First-principles data

When YAgSnTe3 (P21/m) is calculated with r2SCAN+rVV10, the splitting of the top two valence bands is 0.08 eV. When Sr2CdZrS5 (Cmc21) is calculated with r²SCAN, the splitting of the top two valence bands is 0.03 eV. When BaTiSi2O7 (C2) is calculated with r²SCAN, the splitting of the top two valence bands is 0.11 eV. When lithium scandium bromide (C2) is calculated with r2SCAN+rVV10, the splitting of the top two valence bands is 0.00 eV. When KNdTe2 (R-3m) is calculated with r2SCAN+rVV10, the splitting of the top two valence bands is 0.00 eV. We ran r²SCAN on Hf3ZrO8 (I-42m) and found that its splitting of the top two valence bands is 0.00 eV. We ran r²SCAN on BiInGeO5 (C2/c) and found that its splitting of the top two valence bands is 0.00 eV. We ran r²SCAN on Fr2NbOF5 (I4mm) and found that its splitting of the top two valence bands is 0.00 eV.